Calculated properties

compound  space group  functional  result
Cs3Pm3PuS8  R-3m  r2SCAN+rVV10 shifted to the HSE06 gap  zero-frequency electronic refractive index 2.14; high-frequency dielectric constant ε_∞ 4.57; refractive index at 589 nm 2.27; birefringence in the long-wavelength limit 0.161; 589 nm birefringence 0.261; absorption threshold for vertical transitions at α = 1 μm⁻¹ 2.36 eV
Ba2CaCrN4  Pmmn  r²SCAN  energy separation between the two highest valence bands 0.24 eV
(CNS3Br)(AsF6)  P-1  r2SCAN+rVV10  E_f -1.20 eV atom⁻¹
TiGeTe4  Cmc2_1  r2SCAN+rVV10  bulk/shear modulus ratio 1.42; longitudinal sound velocity 3.03 km s⁻¹; transverse speed of sound 1.82 km s⁻¹; average sound velocity 2.02 km s⁻¹; Debye characteristic temperature 197 K; minimum lattice thermal conductivity κ_min 0.40 W/m·K